First-principles data

With PBEsol, we obtain for In2Ni4PrLa (C2/m) a formation energy of -0.42 eV per atom.
Calculations on Zn4La4SiGe3 (Imm2) with PET-OMAD-S (machine-learned potential) yield a formation energy of -0.68 eV per atom.
Calculations on a sheet of 1T-CrTe2 (P-3m1) (1 layer) with LDA (remark: doubtful: it includes the strain energy of another functional's geometry) yield a formation energy of 0.03 eV per atom.
Calculations on NiAuSn6 (R-3) with SOGGA (remark: doubtful: it includes the strain energy of another functional's geometry) yield a formation energy of -0.14 eV per atom.
Calculations on Zn2AuMg3 (P4/mmm) with r2SCAN yield a formation energy of -0.26 eV per atom.
With r2SCAN, we obtain for Ga3AlCu4Zr4 (P-43m) a formation energy of -0.43 eV per atom.
With LDA, we obtain for a freestanding sheet of HfIn2Se3 (P21/m) (1 layer) (remark: doubtful: it includes the strain energy of another functional's geometry) a formation energy of -0.67 eV per atom.
Calculations on Sr4Ga2SiGeN2 (Pm) with SCAN (remark: doubtful: it includes the strain energy of another functional's geometry) yield a formation energy of -0.72 eV per atom.
With r2SCAN, we obtain for SnCuInS3 (Ama2) a formation energy of -0.47 eV per atom.
Calculations on CsRb3Mg4P4 (I4mm) with r2SCAN yield a formation energy of -0.78 eV per atom.
Calculations on CuAgSr (P-6m2) with LDA (remark: doubtful: it includes the strain energy of another functional's geometry) yield a formation energy of -0.09 eV per atom.
Calculations on In3RhCa3Ge2 (P-62m) with WC (remark: doubtful: it includes the strain energy of another functional's geometry) yield a formation energy of -0.63 eV per atom.
With HSE06, we obtain for Sn2NiPd (P-3m1) (remark: doubtful: it includes the strain energy of another functional's geometry) a formation energy of -0.45 eV per atom.
Calculations on Fe4Mn3 (I4mm) with SevenNet-l3i5 (machine-learned potential) yield a formation energy of -0.03 eV per atom.
Calculations on WMoBa2O6 (Fm-3m) with PBEsol (remark: doubtful) yield a formation energy of -2.51 eV per atom.
With PBEsol, we obtain for AgSbS3 (C2/m) a formation energy of -0.13 eV per atom.
With HSE06, we obtain for AgPtLa2Mg4 (Amm2) (remark: doubtful: it includes the strain energy of another functional's geometry) a formation energy of -0.52 eV per atom.
With r2SCAN, we obtain for V5Se3S (Cm) a formation energy of -0.81 eV per atom.
Calculations on CaTi2O5 (P-1) with r2SCAN yield a formation energy of -3.40 eV per atom.
With r²SCAN+SOC, we obtain for TaZr2C2N (P3m1) a formation energy of -1.20 eV per atom.
Calculations on a freestanding sheet of Sb4STe5 (C2/m) (1 layer) with LDA (remark: doubtful: it includes the strain energy of another functional's geometry) yield a formation energy of -0.09 eV per atom.
Calculations on Sn3Pd2RhYLa2 (Amm2) with MACE-MPA-0 (machine-learned potential) yield a formation energy of -0.94 eV per atom.
With PBEsol, we obtain for SnBa4Ge3O12 (P1) a formation energy of -2.33 eV per atom.
Calculations on V4CuTe8 (F-43m) with HSE06 (remark: doubtful: it includes the strain energy of another functional's geometry) yield a formation energy of -0.56 eV per atom.
With BLYP, we obtain for ZrAg2K2Te4 (C222) a formation energy of -0.86 eV per atom.
Calculations on BaCoO3 (barium cobaltate) (Cmcm) with PBEsol (remark: doubtful) yield a formation energy of -1.74 eV per atom.
Calculations on In2Ca2S5 (P-3m1) with rSCAN (remark: doubtful: it includes the strain energy of another functional's geometry) yield a formation energy of -1.49 eV per atom.
Calculations on NbTaC (P3m1) with optB88-vdW (remark: doubtful: it includes the strain energy of another functional's geometry) yield a formation energy of -0.63 eV per atom.
Calculations on SrPt2In3 (Cmcm) with PBEsol yield a formation energy of -0.57 eV per atom.
Calculations on InNi4Sb (Cmcm) with MACE-MPA-0 (machine-learned potential) yield a formation energy of -0.17 eV per atom.
Calculations on PtSn2S4Se2 (Cm) with rVV10 (remark: doubtful: it relaxed to a cell whose proportions differ from the given one's by over 8%) yield a formation energy of -0.43 eV per atom.
With SOGGA, we obtain for NiCo5Fe6 (P-3m1) (remark: doubtful: it includes the strain energy of another functional's geometry) a formation energy of 0.00 eV per atom.